PBEsol predicts that monoclinic ZrSSe in Cm has a mean distance from the Zr site to its 6 nearest neighbours of 2.614 Å.